First-principles data

formula; space group; functional; result
LiVSiO4; Cmcm; r2SCAN+U; "mass density 3.66 g/cm3; E_compound − E_competing phases 7 meV/atom"
RbNi4O8; C2/m, #12; r2SCAN+rVV10; "mass density 4.09 g/cm3; E_compound − E_competing phases 1 meV/atom; cohesive energy per atom 4.49 eV per atom; electronic density of states at the Fermi level N(E_F) 0.15 per eV per atom"